Simulation summary

The (110) surface of Ti3Pt5 (P4/mmm) (7.0 Å film) was studied in HSE06 hybrid DFT, where its calculated band-gap energy equals 0.00 eV.
Within DFT-LDA, the (110) surface of Bi2Ge2O7 (C2/m) (11.3 Å film) is found to have a calculated band-gap energy of 2.26 eV.
RuI3 (ruthenium(III) iodide) (#162) was studied in r2SCAN meta-GGA, where its calculated band-gap energy equals 0.00 eV.
Within HISS, Cu4Pt5W (#123) is found to have a calculated band-gap energy of 0.00 eV.
AlCu3Sc2Se8Si (#81) was studied in HSE06 hybrid DFT, where its calculated band-gap energy equals 2.32 eV.
A (010) film of Sc3Ta2NbC6 (about 14 Å thick ({11-20} on the underlying hexagonal axes), with Hf for the outermost Sc) was studied in r2SCAN meta-GGA, where its calculated band-gap energy equals 0.00 eV.
The (101) surface of Mg2Pt (I4/mcm) (18.9 Å film) was studied in HSE06 hybrid DFT, where its calculated band-gap energy equals 0.00 eV.
The (001) surface of MoO6Ta2 (#136) (17.0 Å thin film) was studied in r²SCAN+rVV10, where its calculated band-gap energy equals 0.00 eV.
Within HSE06 hybrid DFT, a sheet of Sn2PtSe6 (P-31m) (4 layers) is found to have a calculated band-gap energy of 1.75 eV.
Within rev-vdW-DF2, BaGaO5Ta (#15) is found to have a calculated band-gap energy of 3.42 eV.
Within HISS, the (110) surface of HfTiMoNi (F-43m) (6.6 Å film) is found to have a calculated band-gap energy of 0.00 eV.
Within HSE06 hybrid DFT, CaSiSr (#216) is found to have a calculated band-gap energy of 0.92 eV.